Simulation summary

At the HSE06-D3(BJ)//r2SCAN+rVV10 level, the reaction Al(PEt3)* + PEt3(g) → Al(PEt3)2* at the added Al atom (originally bonded to 5 F) on AlF3/α-AlF3(01-12) with one AlF3 unit added (1.92 nm^2 surface supercell) (remark: not checked against measurements; a state may be metastable) shows a reaction energy ΔE for taking up the ligand of -1.70 eV.
According to GGA-PBEsol, the band of the bend of OH bonded to two La (mixed with the bend of OH bonded to three La; one mode per cell) at the reacting site after the step O-H* + MoO2Cl2 → O-MoO2Cl* + HCl on hydroxylated (0001) face of La2O3 in the hexagonal phase with an areal density of 10.0 OH per nm² (supercell cross-section 1.2 nm²) (remark: such values missed their lab check in r2SCAN+rVV10; one of several forms of this termination; the product may have lower forms; less sure, as it couples to atoms that were held) has a harmonic vibrational wavenumber ν̃ of 517 cm^-1.
According to transition-state theory on RPBE with r2SCAN+rVV10's prefactor, an isolated In adatom on O-terminated TiN(111) (a full O monolayer in place of the next N layer) (remark: the same calculation in r2SCAN+rVV10 missed its lab check on barriers; an idealized termination; only a scale, as the barrier is under 3 kT) has a hopping rate per path in the easiest direction at 25 °C of 4.2e+11 s⁻¹, a hopping rate per path in the easiest direction at 100 °C of 5.1e+11 s⁻¹, a hopping rate per path in the easiest direction at 250 °C of 6.3e+11 s⁻¹ and a hopping rate per path in the easiest direction at 400 °C of 7.1e+11 s⁻¹.
At the rev-vdW-DF2 level, a Janus MoSSe homobilayer with atomic sequence S-Mo-Se-Se-Mo-S and stacking sequence AbA BcB from bottom to top (under a normal load of 8 GPa, stacking sequence read from the bottom, uppercase = anion) (remark: not checked against measurements) shows a valence band edge E_v relative to the vacuum above the top surface of -5.741 eV and an E_CBM − E_vac (top side) of -4.839 eV.
At the r²SCAN level, a Se substitutional (Se_{C}) in cubic diamond (C) (q = +1, 1 unpaired spin) shows an on-site force constant of Se along the softest direction of 36.0 eV/Å², an on-site force constant of Se along the intermediate principal axis of 45.7 eV/Å² and a Se self-force constant along the stiffest principal axis of 49.9 eV/Å².
At the GGA-PBEsol level, Pt at the Σ5 symmetric tilt grain boundary with [001] tilt axis and (210) GB plane in bcc Mo (A = 0.89 nm² per solute) (remark: only its sign in r2SCAN was checked against measurements; the fracture surfaces are metastable) shows a Rice-Wang ΔW_sep per solute, most favorable free-surface site on either side of the fracture (< 0 embrittling) of -0.65 eV.
At the r²SCAN level, CdTe (F-43m) with Cl replacing 1.56% of the Te atoms (2.3×10²⁰ cm⁻³) (periodically arranged neutral impurities, cell dimensions from r2SCAN+rVV10 for the undoped crystal, no spin-orbit interaction) (remark: not checked against measurements) shows an E_F − E_C (undoped host with the same number of electrons in jellium) of 0.779 eV.
At the r2SCAN+rVV10//rev-vdW-DF2 level, Ti(CH3)Cl3* → Ti(CH3)Cl2* + Cl* on the Si/Ti-terminated C54-TiSi2(131) surface (lattice parameters a < b < c) (remark: this method puts whole depositions too far uphill) shows a reaction energy with each species adsorbed separately of -1.00 eV.
At the ωB97M-V/SMD//B3LYP-D4 level, the aqueous oxidation of the Si-As bond of SiF3-AsH2 (a cluster model of arsenic-doped silicon) by H2O2 (microsolvated by 3 additional H2O, c(etchant) = 1 mol/L, oxidation in multiple steps) (remark: this method missed its lab check; the change with temperature is unreliable) shows a Gibbs free energy of activation ΔG‡ at 80 °C for the greatest climb from the reactants or any previously reached minimum of 83.8 kJ mol⁻¹ and a log10 of the Eyring rate constant per bond (s⁻¹) at 80 °C and 1 M etchant of 0.5.
According to RPBE//rev-vdW-DF2, the formation of CH3CH(CH3)CH3* and RuF4* from Ru(CH3CH(CH2)CH3)F4* and H* on the Al/Ru-terminated (110) facet of RuAl (remark: this method puts whole depositions too far uphill) has a reaction energy with each species adsorbed separately of -0.39 eV.
According to rev-vdW-DF2, the reaction cyclo[C(CH)CCHCHCH]* → cyclo[C(CH)CCCHCH]* + H* on Al-terminated Ni2Al3(10-11) (remark: this method missed its lab check) has a forward barrier E_a,fwd, referenced to the adsorbed reactant of 1.27 eV.
At the RPBE on rescaled r2SCAN geometries level, one P atom captured by the Mo monovacancy in AlMo3 (Pm-3n) (11 Mo and 1 Al neighbouring P, after migration of one Al from its own sublattice to that of Mo, energy to create the vacancy included, P supplied by PH3 liberating H2, Mo removed to a pure Mo reservoir) (remark: not checked against measurements) shows a heat of solution without zero-point correction of 1.03 eV and a ZPE-corrected solution energy (ZPE from r2SCAN) of 0.84 eV.
At the r2SCAN+rVV10 level, antipolar orthorhombic (Pbca) Hf0.5Zr0.5O2 with Lu on 6.25% of the cation sites and compensating vacancies on 1.56% of the O sites (clamped to the polar phase's (001) plane at 0% biaxial strain, in its own lowest orientation, one quasi-random Hf15Zr15Lu2O63 cell) shows an effective CN of O of 3.4 and an average first-shell bond length of O of 2.144 Å.
At the HSE06 + one-dimensional multiphonon theory level, a Hf–vacancy defect pair (Hf_{In}–Va_{Ga}) in ZnGaInO4 (P2/m) (with cation order, In site, 6×O, ⟨d⟩ = 2.19 Å, m = 0 μB (q = +2), 1 μB (q = +1), metastable structures for q = +2 and q = +1) (remark: the same atoms are lower as another defect; the spin is unsure; may be a broken-symmetry spin state; the carrier's state changes on the way, so the curve is extrapolated; the carrier changes its orbital on the way; from an extrapolated curve; other routes probably dominate; depends on where the coupling is taken; such values missed their lab check badly, and real capture can be far faster) shows a direct multiphonon-emission cross section for conduction-band electron capture at 300 K, q = +2 of 1.6e-18 cm², a direct multiphonon-emission cross section for conduction-band electron capture at 150 K, q = +2 of 1.9e-19 cm², a direct multiphonon-emission cross section for conduction-band electron capture at 450 K, q = +2 of 6.1e-18 cm², an electron capture coefficient C_n at 300 K by direct multiphonon capture, initial charge state +2 of 3.7e-11 cm³/s and an apparent activation energy for thermally activated electron capture, from σ_n(T) near 300 K, capture at charge +2 of 0.09 eV.
At the rev-vdW-DF2 level, HfH(cyclo[CCHCHCHCH])Cp(NH) adsorbed on Hf/N-terminated HfN(100) shows a largest C-C bond length inside the adsorbate of 1.46 Å, a d(Hf–H) in the adsorbate of 2.05 Å and a d(Hf–N) in the adsorbate of 2.06 Å.
At the HSE level, free-standing SnO monolayer with an Al adatom (remark: the same atoms are lower as another defect; such sites, shapes and spins missed their lab check) shows a net spin polarization N_↑ − N_↓ in the +2 charge state of 1 μB, a distance from Al to the nearest O atom, charge state q = +2 of 1.76 Å, a height of aluminum above the surface atomic plane of the 2D layer (charge state +2) of 1.40 Å, a q_Bader(Al), charge state +2 of 1.36 e, a net spin polarization N_↑ − N_↓ in the +1 charge state of 0.0 μB and a distance from Al to the nearest O atom, charge state q = +1 of 1.78 Å.
According to r²SCAN, interstitial oxygen in amorphous indium gallium oxide (In:Ga = 1:5) (charge state -1, bond lengths O–Ga 1.89 and 1.96 Å, O–In 2.23 Å) (remark: a learned potential made the glass) has a Bader charge of that O of -1.05 e.
At the ωB97X-D3(BJ) level, gaseous CuH(hfac)(OH) (hfac: hexafluoroacetylacetonate) (remark: a species has a lower, rearranged form) shows a dipole moment of 1.94 D.
At the harmonic transition-state theory on r2SCAN+rVV10//rev-vdW-DF2 level, the reaction Si2H6* → 2 SiH3* on Rh(211) precovered with 1.7 hfac per nm² (1.78 nm² cell, hfac: hexafluoroacetylacetonate) (remark: the same calculation in rev-vdW-DF2 missed its lab check on clean surfaces' barriers; an adsorbed state may be short-lived; only a state on top of the layer, and a chemisorbed one may have been missed; it may split as it lands; the layer has a lower arrangement that the search missed; the layer rearranges into a higher form than its reference, and a lower one may exist; the search may have missed a lower arrangement of the layer; the path may rise further; only an estimate, as no saddle converged; the slab's lower magnetic state isn't used) shows a decadic logarithm of the forward rate coefficient in s⁻¹ at 200 °C of 11.3, a decadic logarithm of the forward rate coefficient in s⁻¹ at 300 °C of 11.4 and a decadic logarithm of the forward rate coefficient in s⁻¹ at 400 °C of 11.5.
At the HSE06 on r2SCAN geometries level, a Zn atom (bonded to 4 O; 2.44 Å from the defect) (the higher in coupling of 2 such) at interstitial H (charge +1; as a hydroxyl; nearest metals Zn at 2.4 Å, Zn at 2.4 Å, Zn at 2.5 Å, Zn at 2.6 Å and Zn at 2.8 Å) in Ga-Zn-O in the amorphous phase (Ga:Zn at. ratio 1:5) (remark: such values missed their lab check; a learned potential made the glass; includes a lasting rearrangement of the glass) shows a ⁶⁷Zn C_Q of 22.3 MHz.
According to LAK on r2SCAN geometries, an O atom (bonded to 2 In, 1 Ga and 1 Zn; to 2 In and 1 Ga without the defect; 2.52 Å from the defect) at an O vacancy with one H 2.1 Å away (charge -1; as H on metal; the missing O was bonded to 2 Ga and 1 Zn; the metals nearest to the vacant site are Ga at 1.6 Å, Zn at 1.9 Å, Ga at 1.9 Å, Ga at 2.7 Å and Zn at 3.4 Å) in amorphous In-Ga-Zn-O (In:Ga:Zn = 2:1:1) (remark: such values missed their lab check; a learned potential made the glass; it may ionize in a larger cell; metals trap two of the electrons, and in HSE06 such forms are almost never as stable as charge +1) has a ¹⁷O C_Q of 2.71 MHz.
According to PBEsol on r2SCAN geometries, K impurity in Ti (P63/mmc) (remark: the same calculation in r2SCAN missed its lab check on differences between solutes; this route is in doubt) has an equilibrium E_a for diffusion via vacancies, from the ground-state site of 2.36 eV.
According to r2SCAN+rVV10, an N atom (in C8H20N2Si; bonded to 2 C and Si) of reacted SiH2(NEt2)2 (split into C8H20N2Si (on Ir) and 2 × H (on Ir)) on adsorbate-free Ir(111) (at a coverage of 0.63/nm²) (remark: other products may be lower) has a length of the shortest nitrogen–carbon bond of 1.46 Å, a longest N–C bond length of 1.47 Å, a nitrogen–silicon bond length of 1.72 Å and a vertical distance above the highest heavy atom of the adsorbate-free surface of 3.4 Å.
At the TASK level, a Si vacancy with added H near the interface of Si3N4 on Si(001) (1.2 Å into the Si from interface 1) (remark: one site in one model; one charge is only metastable; the passivant doesn't stay bonded at the defect; includes a wider rearrangement of the stack; its rebonding leaves an atom further out short of a bond; its depth differs with its charge; the same calculation in HSE06 missed its lab check) shows a thermodynamic transition level ε(+1/-1) relative to the Si valence band maximum of -0.70 eV and a thermodynamic transition level ε(0/-1) relative to the Si valence band maximum of -1.45 eV.
According to harmonic transition-state theory on r2SCAN+rVV10//rev-vdW-DF2, SiH2Cl2* → SiHCl2* + H* on O-precovered, Si-terminated Mo3Si(110) (17.0 O/nm²) (cell cross-section 1.35 nm^2) (remark: the same calculation in rev-vdW-DF2 missed its lab check on clean surfaces' barriers; the layer has a lower arrangement that the search missed; the barrier may be too high, as the path starts above the reactants' lowest state; the surface itself rearranges; counts from the reactant's rearranged layer; the top may be too high, as its layer is in a higher form than the reactant's; the search may have missed a lower arrangement of the layer; may include a further rebuilding of the surface) has a log10 γ (reaction probability per gas-phase collision with the surface, no blocking by the layer, 300 °C) of -57.1.
At the r²SCAN level, V_O–2H complex near the interface of m-HfO2(001) on a-SiO2 (m-HfO2 side of interface 1, defect-interface separation 0.2 Å) (remark: one site in one model; a nearby site is lower; a lower state of another sort isn't counted; includes a wider rearrangement of the stack; the same calculation in HSE06 missed its lab check) shows a thermodynamic transition level ε(+2/0) referenced to the valence band maximum of monoclinic HfO2 of 2.71 eV.
At the r2SCAN+rVV10 level, O-deficient antipolar orthorhombic (Pbca) HfO2 with 3.12% of the O sites vacant, uncompensated (Hf32O62 cell, energetically most favorable orientation of this phase when held to the polar phase's (111) plane at +2% equibiaxial strain) shows a volume/cation of 33.62 Å3 and a half the trace of the in-plane stress tensor (tensile positive) of 8.2 GPa.
At the LDA on r2SCAN+rVV10 geometries level, a polar o-phase (Pca21) ZrO2 (011) film with 8 layers of metal ions and vacuum on both sides (polar axis: c, biaxial strain: -1.5%, adsorbates: none) (remark: not checked against measurements; it may have no barrier to the lower form; only metastable) shows a vacuum level (VL) offset of the +P face with respect to the −P face of -1.61 eV.
At the HSE level, a Cl atom occupying a N lattice site (Cl_{N}) in wurtzite AlN (P63mc) (total magnetization (μB): 0 for q = 0, 1 for q = -1) shows a ΔQ in the one-dimensional configuration coordinate diagram (0/-1) of 1.47 amu^½ Å and a ΔR_max between charge states 0 and -1 of 0.15 Å.
According to DD-r2SCAN, a vacant O site (Va_{O}) in tetragonal GeO2 (total magnetization (μB): 1 for q = +1, 0 for q = 0) (remark: one charge is never the lowest (negative U); from an extrapolated curve; such barriers missed their lab check, and real ones can be far lower) has an E_b,n (classical, CC diagram, q = +1 before capture) of 0.06 eV.
According to PBEsol ΔSCF on r2SCAN+rVV10 geometries, a surface Co atom (bonded to 9 Co, and to C and N of the adsorbate; 0.1 Å below the adsorbate-free surface's top heavy atom) beside intact adsorbed benzotriazole on bare Co(0001) (coverage 1.19 per nm²) (remark: its lab check passed, but had no case like this; its calibration, in a metal, may not carry over; about the mean of a spin-split line) has a Co 2p3/2 binding energy (referenced to the Fermi level, calibrated to one measured line) of 778.11 eV.
At the RPBE//rev-vdW-DF2 level, Al(CH3)2 adsorbed on Al/Ni-terminated NiAl(110) precovered with 3.0 (EtCp) per nm² (1.64 nm² cell) (remark: the same calculation in rev-vdW-DF2 missed its lab check on clean surfaces; the clean surface's cell may differ in width) shows an adsorption energy penalty vs. the clean surface (positive = weaker binding) of 0.74 eV.